Simulation summary

With binary-encounter-Bethe (BEB) theory on Hartree-Fock orbitals with an ωB97M-V threshold, we obtain for gaseous Hf(OMe)4(OH2) (name: aquatetramethoxohafnium) (remark: not checked against measurements; Hartree-Fock's electronic state may differ from DFT's) a Maxwellian EII rate coefficient at kT_e = 2 eV of 4e-16 m³/s, a Maxwellian EII rate coefficient at kT_e = 3 eV of 3.4e-15 m³/s, a Maxwellian EII rate coefficient at kT_e = 5 eV of 2.4e-14 m³/s and a Maxwellian EII rate coefficient at kT_e = 10 eV of 1.4e-13 m³/s.

Calculations on the gas-phase reaction Sn(OMe)2 → Sn(OMe) + OMe with a collision-limit estimate on PBE0-D3(BJ) (remark: not checked against measurements) yield a log₁₀ of the upper-bound high-pressure-limit rate coefficient in s⁻¹ at 200 °C of -17.3, a log₁₀ of the upper-bound high-pressure-limit rate coefficient in s⁻¹ at 300 °C of -11.1 and a log₁₀ of the upper-bound high-pressure-limit rate coefficient in s⁻¹ at 400 °C of -6.7.

With r2SCAN-D4//ωB97X-D3(BJ), we obtain for gaseous CHI (name: iodomethylene) (remark: a ground state's spin is unsure) an IE_ad of 8.39 eV.

With r2SCAN+rVV10, we obtain for one Al atom on unsupported perfect graphene (remark: this method missed its lab check; may not be converged) an E_bind at the most favourable binding site, free-atom reference, positive when bound of 1.07 eV, a saddle-point energy for passing through, measured from the free-atom limit of 7.43 eV, an E_f at the lowest-energy site (μ_Al = bulk Al) of 2.66 eV and a transition-state energy for passing through the sheet, relative to bulk Al of 11.16 eV.

With RPBE//rev-vdW-DF2, we obtain for adsorbed CH3 on Al3Sc(111) (mixed Al/Sc termination, C precoverage 9.5 nm⁻²) (supercell area of 1.16 nm²) (remark: the same calculation in rev-vdW-DF2 missed its lab check on clean surfaces; the surface itself rearranges; the layer rearranges into a lower form than its reference; an adsorbed state may be short-lived; may include a further rebuilding of the surface) an adsorption energy E_ads (negative = bound) of -1.72 eV and an adsorption energy difference from the bare surface (positive if weaker) of -0.06 eV.

Calculations on the reaction Al(OH)* + 2 F* → Al vacancy + AlF2(OH)(g) at a top Al atom (originally bonded to 3 O and 3 F) on fluorinated (0001)-oriented alpha-phase Al2O3, fluorine areal density 15.3×10¹⁴ cm⁻² (1.37 nm² supercell) with r2SCAN+rVV10 (remark: not checked against measurements) yield an etch product desorption energy of 5.02 eV.

Calculations on dissociative ionization of gaseous TeCl(SH) into Te(SH) + Cl⁺ + 2 e⁻ by electron impact with r2SCAN-D4//ωB97X-D3(BJ) (remark: not checked against measurements) yield a thermodynamic threshold (T = 0 K) of 15.62 eV.

With HISS, we obtain for H_i defect in amorphous In-Ga oxide, cation ratio In:Ga = 1:5 (180-atom supercell, sample 4) (remark: a learned potential made the glass; not checked against measurements) an E_CBM − ε(+1/-1) for the lowest-energy site at each q (hydride only at q = -1) of 0.09 eV and an EC − ε(+1/-1) with each charge state at its lowest-energy site of 0.14 eV.

With HISS, we obtain for V_O in a-In-Ga-O (In:Ga = 1:2) (Δμ = 0 relative to ½O2, EF = CBM, sample 2 with 180 atoms) (remark: a learned potential made the glass; not checked against measurements) an E_f at the most stable site (q = 0) of 2.68 eV.

Calculations on the gas-phase reaction VO(NMe2)3 → V(O)H(NMe2)2 + MeN=CH2 with ωB97M(2)//PBE0-D3(BJ) (remark: not checked against measurements) yield a reaction enthalpy ΔHr at T = 298 K of 174.2 kJ/mol.

Calculations on the gas-phase reaction MgPh2 → MgPh + Ph with a collision-limit estimate on r2SCAN-D4//PBE0-D3(BJ) (remark: not checked against measurements) yield a log₁₀ of the upper-bound high-pressure-limit rate coefficient in s⁻¹ at 200 °C of -11.0, a log₁₀ of the upper-bound high-pressure-limit rate coefficient in s⁻¹ at 300 °C of -5.8 and a log₁₀ of the upper-bound high-pressure-limit rate coefficient in s⁻¹ at 400 °C of -2.1.

With ωB97M-V//ωB97X-D3(BJ), we obtain for gaseous Rh(PH3)⁻ (triplet, anion of: (phosphine)rhodium) (remark: the singlet is spin-contaminated, so the true gap is probably about twice this; a ground state's spin is unsure; more diffuse functions might bind the anion more) a S–T gap E_singlet − E_triplet (without ZPVE) of 0.04 eV.

With a mean-field microkinetic model on r2SCAN+rVV10//rev-vdW-DF2 (worse than guessing on published processes), we obtain for thermal ALD of NbSi2 on Si-terminated NbSi2(10-12) using NbI5 and then SiH3CH3 (doses: 10 Pa for 2 s then 100 Pa for 10 s, with 5 s purges) (remark: this model missed its lab check; some by-products' volatility is assumed; saturation is unsure, as dense layers rebuild the surface; etching; that may be false, as this functional puts deposition too far uphill; the amount may depend on the film's assumed reach) a net number of Nb atoms deposited per unit area per cycle at 200 °C of -5.0 atoms/nm², a net number of Si atoms deposited per unit area per cycle at 200 °C of -10 atoms/nm², a net number of Nb atoms deposited per unit area per cycle at 300 °C of -5.0 atoms/nm² and a net number of Si atoms deposited per unit area per cycle at 300 °C of -10 atoms/nm².

With ωB97M-V//ωB97X-D3(BJ), we obtain for the gas-phase dissociative ionization e⁻ + As(iPr)Cl2 → AsCl2⁺ + iPr + 2 e⁻ (remark: not checked against measurements) a thermodynamic threshold (T = 0 K) of 11.11 eV.

With HSE06, we obtain for interstitial H near the interfaces of the Hf0.5Zr0.5O2/SiO2 stack on Si(001) (4.8 Å into the amorphous Hf0.5Zr0.5O2 from interface 2, the first interface of SiO2 with Hf0.5Zr0.5O2, bonded to 1 O at charge +1, bonded to 1 Hf + 2 Zr at charge -1, Fermi level at the VBM of Si, against H2 molecules) (remark: one site in one model; the H stays a proton, with its electrons on the stack's own atoms; not checked against measurements) an E_f (q = 0) of 1.49 eV.

With PW6B95-D3(BJ)//ωB97X-D3(BJ), we obtain for the product complex of the gas-phase ligand exchange Ir(MeCp)(chd) + Al(CH3)3 → Ir(CH3)(chd) + Al(MeCp)(CH3)2 (singlet; chd: 1,3-cyclohexadiene) (remark: not checked against measurements) a ΔH_298 with respect to the isolated reactants of 22.3 kJ/mol.

With scalar-relativistic Hartree-Fock, we obtain for an isolated pair of neutral He and Si atoms (lowest electronic state found, relative to the separate atoms) (remark: not checked against measurements) an interatomic potential at 0.05 Å of 5837.3 eV, an interatomic potential at 0.07 Å of 3753.4 eV, an interatomic potential at 0.1 Å of 2259.3 eV, an interatomic potential at 0.125 Å of 1596.8 eV, an interatomic potential at 0.15 Å of 1179.1 eV and an interatomic potential at 0.2 Å of 706.7 eV.

With ωB97M-V//ωB97X-D3(BJ), we obtain for gaseous Ga(CH2SiMe3)Cl2 (name: dichloro(trimethylsilylmethyl)gallium) a contribution of gallium 4p atomic orbitals to the molecular orbital holding the excess electron in the relaxed anion of 35 %, a contribution of gallium 4s atomic orbitals to the molecular orbital holding the excess electron in the relaxed anion of 27 %, a contribution of chlorine 3p atomic orbitals to the molecular orbital holding the excess electron in the relaxed anion of 16 %, a contribution of carbon 2p atomic orbitals to the molecular orbital holding the excess electron in the relaxed anion of 10 %, an excess-electron orbital weight outside the occupied free-atom shells (relaxed anion) of 6 % and an RMS radius of the excess-electron orbital in the relaxed anion of 2.1 Å.

With PBEsol, we obtain for the (100) twin domain boundary in β-Ga2O3 (remark: from thin grains and few k-points, so it can be tenths of an eV off) a highest occupied level relative to the bulk valence band maximum of 0.00 eV and a lowest unoccupied level measured from the bulk CBM of 0.02 eV.

Calculations on a C atom (bonded to 1 C at 1.57 Å and 3 Si at 1.94 to 1.95 Å; 1.7 Å from the defect's centre; 3.2 Å into the 4H-SiC from the interface at the C face (000-1) of 4H-SiC) at a Si vacancy (charge +1; spin moment 1 μB; 3.9 Å into the 4H-SiC from the interface at the C face (000-1) of 4H-SiC) in a stack of SiO2/4H-SiC (polar faces, model 4) with PBEsol ΔSCF on HSE06 geometries (remark: atoms' shifts narrowly missed their lab check; one small model of the interface; the mean of any spin-split line; atoms move off their sites) yield a ΔEB(C 1s) relative to the same atom in the defect-free system of 0.99 eV.

Calculations on the gas-phase ligand exchange MoF6 + AlCl3 → MoClF5 + AlCl2F with PW6B95-D3(BJ)//ωB97X-D3(BJ) (remark: not checked against measurements) yield an enthalpy change of the reaction at 298 K of 0.0 kJ/mol.

With ωB97M-V/SMD//B3LYP-D4, we obtain for the Ge(OH)3-NHGe(OH)3 + H2O reaction (aq, Ge–N cleavage, cluster model of oxidized Ge nitride surface) (extra explicit H2O: 3, medium: pure water, mechanism: associative) (remark: this method missed its lab check) an overall free-energy barrier ΔG‡ (25 °C, largest climb from the reactants or any earlier minimum) of 62.9 kJ/mol and a log10(k_Eyring/s⁻¹) per bond at 25 °C in pure water of 1.8.

Calculations on the reaction O-H* + MoO2Cl2 → O-MoO2Cl* + HCl at a full inhibitor layer of (dimethylamino)trimethylsilane (bound by SiMe3(NMe2) + H* → SiC3H9* + C2H7N; 2.0 per nm²) on β-Si3N4(0001) slab carrying 6.0 OH and 6.0 NH surface groups per nm² (surface cell area 1.50 nm²) with optB88-vdW//r2SCAN+rVV10 (remark: not checked against measurements; the slab has a lower form) yield a net reaction energy with reactants and products at infinite separation of 0.43 eV.

Calculations on a Sn dopant on a Hf site (Sn_Hf) in monoclinic HfO2 (P2_1/c, #14) (charge +1, spin 1/2, about C1 symmetry, nucleus: Hf with 7 O at 2.03 to 2.21 Å, 2.17 Å from the atom with the most spin) with r2SCAN on HSE06 geometries yield an integrated spin magnetization in the atom's Voronoi volume of -0.012 electrons.